formula, symmetry, system, functional, result
LiBaIn₄, Pmma, -, "r2SCAN, from the optical spectrum", plasma energy of the free electrons 4.33 eV
Lu₄PNCl₄, P-3m1, -, "phonons alone in r2SCAN, at 300 K", mean free path of electrons at 300 K in r2SCAN 7.1 nm
Mg2P2Se6, R-3, -, DFT-r2SCAN, density 3.86 g/cm³; energy above competing phases -97 meV/atom; cohesive energy 3.27 eV/atom
rhombohedral sodium hexafluoroarsenate, R-3, -, DFT-HSE06, calculated least direct gap 8.36 eV
SnAs₂Te₃I₂, R-3m, -, "r2SCAN+rVV10 with independent particles and HSE06's gap, at long wavelengths", long-wave birefringence by independent particles 0.762; long-wave refractive index by independent particles 4.93
Cs5TaCu2P4, P-1, temperature: 300, "Boltzmann equation in PET-MAD, on a structure that the potential relaxed and DFT didn't", share of the lattice thermal conductivity that is tunnelling between modes at 300 K by the Boltzmann equation in a learned potential 35 %; share of the heat-carrying phonons' scattering that is by four-phonon collisions at 300 K by the Boltzmann equation in a learned potential 15 %; free path beyond which half of the heat is carried at 300 K by the Boltzmann equation in a learned potential 5.2 nm
Sr₂BN₂(N₃), C2/m, -, DFT-HSE06, magnetic moment 0.00 μB/atom
Bi₃Te₂S, P-3m1, -, r2SCAN+rVV10, width of the hyperbolic range of photon energy 0.00 eV; chroma C* 5; lightness L* 83; redness a* 0.00; yellowness b* -5; share of sunlight that a flat surface absorbs 43 %
AgBiSeS, Pmn2₁, -, DFT-HSE06, calculated least direct gap 1.18 eV
Na₃TaO₄ (sodium orthotantalate), C2/m, -, "r2SCAN, of the electrons alone, at long wavelengths", refractive index 1.635; birefringence 0.068
LaPt₂Hg₂, I4/mmm, -, DFT-r2SCAN, volume 22.4 Å³/atom
Na₂CuSbCl₆, R3, -, r2SCAN+rVV10, "lowest optical vibration at Γ 56 cm⁻¹; highest vibration at Γ, with the longitudinal shift 295 cm⁻¹"